We ran optB88-vdW//rev-vdW-DF2 on Al(CH$_{3}$CH(CH$_{2}$)CH$_{3}$)Cl$_{2}$(ads) on CoAl(110) terminated by a mixed Al/Co layer (remark: the same calculation in rev-vdW-DF2 missed its lab check on binding energies; some starts fell apart, so it may be short-lived) and found that its Gibbs free energy change on adsorption (harmonic) at 200 °C and 10 Pa is -0.71 eV, its Gibbs free energy change on adsorption (harmonic) at 300 °C and 10 Pa is -0.42 eV and its Gibbs free energy change on adsorption (harmonic) at 400 °C and 10 Pa is -0.15 eV.